Calculated properties

When TiHfPbCaO6 [Pm] is calculated with LAK (remark: doubtful: the cells may differ in a second way, such as a distortion that only some of them made, so their differences needn't come from the stated change), the CBM effective mass is 1.34 m_0.
We ran DFT-PBEsol on Mg2SSe [Cm] and found that its CBM effective mass is 0.22 m_0.
When NbInBa2O6 [P4/mmm] (-0.5% biaxial strain parallel to (001)) is calculated with vdW-DF2 (remark: doubtful: the gap is so narrow that the bands may be inverted), the CBM effective mass is 0.46 m_0.
We ran DFT-PBE on SnAl2SrO6 [R32] and found that its CBM effective mass is 0.25 m_0.
We ran DFT-PBE on InScYN3 [P3m1] and found that its CBM effective mass is 0.47 m_0.
When ilmenite-type BiNaO3 (under +5.4% shear between [11-20] and [1-100]) is calculated with DFT-PBEsol, the CBM effective mass is 0.35 m_0.
When TiSiC2 [R3m] is calculated with DFT-PBEsol (remark: doubtful), the CBM effective mass is 0.82 m_0.
We ran r2SCAN+D4 on calcite CaCO3 and found that its CBM effective mass is 1.84 m_0.
We ran revPBE on GaYP2 [P-4m2] and found that its CBM effective mass is 0.40 m_0.
When cubic SrZrO3 [Pm-3m] is calculated with DFT-PBE, the CBM effective mass is 0.51 m_0.
We ran PBE+D3(BJ) on In8TeSSe6 [Cm] and found that its CBM effective mass is 0.07 m_0.
We ran DFT-PBEsol on AlLaCaO4 [I4mm] and found that its CBM effective mass is 0.65 m_0.
When Hf2LaNaO6 [P4/mmm] (pressurized to 6 GPa) is calculated with DFT-PBE (remark: doubtful), the CBM effective mass is 1.17 m_0.
We ran PW91 on Rb2PtC2 [P-3m1] and found that its CBM effective mass is 0.30 m_0.
We ran PBE+D3(BJ) on SnC7 [P-43m] (constrained to the GeC7 lattice) (remark: doubtful) and found that its CBM effective mass is 0.47 m_0.
When BaSrZr2O6 [P4/mmm] is calculated with DFT-r2SCAN, the CBM effective mass is 0.52 m_0.
We ran DFT-PBEsol on HfSnSiO6 [P2] (-1.5% strain applied along the [010] axis) and found that its CBM effective mass is 0.82 m_0.
We ran DFT-PBEsol on MgZn2In2O6 [R3m] (+0.8% biaxial strain in the (0001) plane) and found that its CBM effective mass is 0.18 m_0.
When GaBNP [P-6m2] (-1% biaxial strain parallel to (0001)) is calculated with r2SCAN+rVV10, the CBM effective mass is 0.23 m_0.
We ran DFT-r2SCAN on YBiH2O4 [Pm] and found that its CBM effective mass is 0.51 m_0.
When TaYO4 [P21] is calculated with DFT (LDA), the CBM effective mass is 1.35 m_0.
We ran SCAN on ordered InSe0.5S0.5 [P63mc] and found that its CBM effective mass is 0.13 m_0.
We ran DFT-r2SCAN on HfGe3O8 [P-42m] and found that its CBM effective mass is 0.31 m_0.
We ran r2SCAN+D4 on ordered Rb0.5K0.5CaF3 [Fm-3m] and found that its CBM effective mass is 0.54 m_0.
We ran DFT-PBE on PbGeSiS6 [P2] (remark: doubtful: the gap is so narrow that the bands may be inverted) and found that its CBM effective mass is 0.14 m_0.
We ran DFT (LDA) on ordered Si0.5Sn0.25Ge0.25O2 [Cmm2] and found that its CBM effective mass is 0.31 m_0.
We ran GLLB-SC on an atomically thin sheet of ordered Hf0.5Zr0.5Se2 (remark: doubtful) and found that its CBM effective mass is 0.33 m_0.
When YSc2GaN4 [Cm] is calculated with DFT-PBE, the CBM effective mass is 0.31 m_0.
We ran DFT (LDA) on ordered NaCl0.8Br0.2 [R-3m] (+2.4% biaxial strain parallel to (0001)) and found that its CBM effective mass is 0.36 m_0.
We ran AM05+U on GaCuSSe [Cc] (under biaxial strain of +2.4% in the (100) plane, other dimensions fixed) and found that its CBM effective mass is 0.12 m_0.
When rhombohedral MoS2 (-1% biaxial strain parallel to (0001)) is calculated with non-SCC DFTB+LJ (tight binding), the CBM effective mass is 0.96 m_0. Experimentally, MoS2 (P63/mmc) has an electron mass of 0.85 m_e (approximate, electron-doped surface layer, density of order 1e13 cm-2, ARPES).
When HgCd2F6 [P-3m1] is calculated with WC, the CBM effective mass is 0.38 m_0.